Simulation summary

- orthorhombic Y2As (Pnma, orthorhombic): r2SCAN+rVV10 absorption cross section per unit volume of a small sphere in water from 400 to 700 nm 17 μm²/μm³, absorption cross section per unit volume of a small sphere in water from 700 to 1350 nm 7.8 μm²/μm³
- Ca2RhPtP2 (Pmc21): r2SCAN absorption cross section per unit volume of a small sphere in water from 400 to 700 nm 15 μm²/μm³, absorption cross section per unit volume of a small sphere in water from 700 to 1350 nm 3.5 μm²/μm³